compound, space group, system, functional, thermopower at 300 K for electron doping of 10²⁰ cm⁻³ in the DOS scattering model [μV/K], "S (p = 10²⁰ cm⁻³, T = 300 K, τ⁻¹ ∝ DOS) [μV/K]"
MgMoN2, P63/mmc, "temperature: 300, doping: 20", scattering in proportion to the density of states in r2SCAN with spin-orbit coupling, -209, 48
chalcopyrite BeSnAs2, I-42d, "temperature: 300, doping: 20", scattering in proportion to the density of states in r2SCAN with spin-orbit coupling, -44, 47
NiHfGe, Pnma, "temperature: 300, doping: 20", scattering in proportion to the density of states in r2SCAN with spin-orbit coupling, 25, 4
Cu2GeSe2S, Cc, "temperature: 300, doping: 20", scattering in proportion to the density of states in r2SCAN with spin-orbit coupling, 59, 74